| Formula | Symmetry | Case | Method | Result |
|---|---|---|---|---|
| Pb5CdTe6 | C2/m | -1% uniaxial strain along [100] | GGA-PBEsol | E$_{strained}$ − E$_{unstrained}$ 0.410 meV atom⁻¹; uniaxial stress (tension positive) -0.408 GPa |
| Ti$_7$C$_3$N$_4$ | R3m | (11$\bar{2}$0) in-plane biaxial strain of -0.75% | PET-MAD-S 1.6 (machine-learned potential) | E$_{strained}$ − E$_{unstrained}$ 1.765 meV atom⁻¹; average in-plane normal stress (+ tensile, − compressive) -3.940 GPa |
| h-BN-type MgO | - | -2.4% equibiaxial strain in (11$\bar{2}$0), other strain components zero | rigid-ion Morse (force field) | E$_{strained}$ − E$_{unstrained}$ 12.68 meV atom⁻¹; average in-plane normal stress (+ tensile, − compressive) -7.928 GPa |
| SiO2 | P6422 | -1.5% uniaxial strain along [1-100] | PET-OMAD-S (machine-learned potential) | E$_{strained}$ − E$_{unstrained}$ 1.129 meV atom⁻¹; uniaxial stress (tension positive) -1.718 GPa |
| AuAg$_3$ | Pmmn | [010] axis strained uniaxially by +2.4% | EAM (force field) | E$_{strained}$ − E$_{unstrained}$ 3.861 meV atom⁻¹; uniaxial stress (tension positive) 3.002 GPa |
| NiPtAg$_2$Cu$_4$ | P4/mmm | +2.4% equibiaxial strain in (001), other strain components zero | PET-OMAD-S (machine-learned potential) | E$_{strained}$ − E$_{unstrained}$ 14.23 meV atom⁻¹; average in-plane normal stress (+ tensile, − compressive) 6.883 GPa |
| ordered Si$_{0.5}$Ge$_{0.125}$Sn$_{0.375}$ | Cm | [100] axis strained uniaxially by -1% | r²SCAN | E$_{strained}$ − E$_{unstrained}$ 0.981 meV atom⁻¹; uniaxial stress (tension positive) -1.172 GPa |
| WN | P6$_3$mc | (0001) in-plane biaxial strain of -1.2% | PET-MAD-S 1.6 (machine-learned potential) | E$_{strained}$ − E$_{unstrained}$ 2.036 meV atom⁻¹; average in-plane normal stress (+ tensile, − compressive) -2.109 GPa |
| B2 TiZn | Pm$\bar{3}$m | +1.6% equibiaxial strain in (001), other strain components zero | PET-MAD-S 1.6 (machine-learned potential) | E$_{strained}$ − E$_{unstrained}$ 5.490 meV atom⁻¹; average in-plane normal stress (+ tensile, − compressive) 3.494 GPa |
| InGaAl2Se6 | Cm, #8 | +1.2% biaxial strain in the (001) plane | LDA | E$_{strained}$ − E$_{unstrained}$ 1.670 meV atom⁻¹; average in-plane normal stress (+ tensile, − compressive) 0.917 GPa |
| ordered Sn$_{0.5}$Ge$_{0.5}$Te | P4/mmm | (001) in-plane biaxial strain of +2% | GGA-PBE | E$_{strained}$ − E$_{unstrained}$ 8.537 meV atom⁻¹; average in-plane normal stress (+ tensile, − compressive) 2.280 GPa |
| Au | - | (001) in-plane biaxial strain of -1.5% | EAM (force field) | E$_{strained}$ − E$_{unstrained}$ 1.818 meV atom⁻¹; average in-plane normal stress (+ tensile, − compressive) -1.204 GPa |
| CdMgSSe | P3m1 | (0001) in-plane biaxial strain of +1.5% | revTPSS | E$_{strained}$ − E$_{unstrained}$ 2.800 meV atom⁻¹; average in-plane normal stress (+ tensile, − compressive) 1.174 GPa |
| ZnFe$_2$HfO$_6$ | R3 | sheared by +0.75% between the [0001] and [11$\bar{2}$0] axes | PET-OMat-S (machine-learned potential) | E$_{strained}$ − E$_{unstrained}$ 0.111 meV atom⁻¹; shearing stress 0.434 GPa |
| Cd3SSeTe | P3m1 | +3% biaxial strain in the (0001) plane | PET-OMat-S (machine-learned potential) | E$_{strained}$ − E$_{unstrained}$ 12.44 meV atom⁻¹; average in-plane normal stress (+ tensile, − compressive) 2.105 GPa |
| Mg$_4$SnSiO$_8$ | P3m1 | [0001] axis strained uniaxially by +1% | rigid-ion Morse (force field) | E$_{strained}$ − E$_{unstrained}$ 0.816 meV atom⁻¹; uniaxial stress (tension positive) 2.246 GPa |
| rhombohedral BaTiO$_3$ | R3m | (0001) in-plane biaxial strain of -1% | revPBE | E$_{strained}$ − E$_{unstrained}$ 2.411 meV atom⁻¹; average in-plane normal stress (+ tensile, − compressive) -2.631 GPa |
| TiMoRu2 | P4/mmm | +3% uniaxial strain along [001] | PET-OMAD-S (machine-learned potential) | E$_{strained}$ − E$_{unstrained}$ 7.974 meV atom⁻¹; uniaxial stress (tension positive) 5.913 GPa |
| marcasite-type OsP$_2$ | - | [010] axis strained uniaxially by +1.6% | CHGNet 0.3.0+D3(BJ) (machine-learned potential) | E$_{strained}$ − E$_{unstrained}$ 1.043 meV atom⁻¹; uniaxial stress (tension positive) 1.720 GPa |
| Fe$_5$Co$_3$ | C2/m | (001) in-plane biaxial strain of -2.4% | MACE-MPA-0 (machine-learned potential) | E$_{strained}$ − E$_{unstrained}$ 15.42 meV atom⁻¹; average in-plane normal stress (+ tensile, − compressive) -8.955 GPa |
| Ti$_2$Nb$_2$VN$_5$ | I4mm | (100) in-plane biaxial strain of -2% | PET-OMat-S (machine-learned potential) | E$_{strained}$ − E$_{unstrained}$ 11.91 meV atom⁻¹; average in-plane normal stress (+ tensile, − compressive) -9.343 GPa |
| Zn5Se4Te | I-4m2 | +3% shear strain between [110] and [001] | PET-OMAD-S (machine-learned potential) | E$_{strained}$ − E$_{unstrained}$ 2.442 meV atom⁻¹; shearing stress 1.105 GPa |
| Ba$_2$SnTiO$_6$ | P4/mmm | (110) in-plane biaxial strain of -1.5% | SevenNet-0 (machine-learned potential) | E$_{strained}$ − E$_{unstrained}$ 5.949 meV atom⁻¹; average in-plane normal stress (+ tensile, − compressive) -4.688 GPa |
| ordered Zr$_{0.5}$Ti$_{0.5}$Si$_2$ | C2/m | (010) in-plane biaxial strain of -1% | PET-MAD-S 1.6 (machine-learned potential) | E$_{strained}$ − E$_{unstrained}$ 2.101 meV atom⁻¹; average in-plane normal stress (+ tensile, − compressive) -2.163 GPa |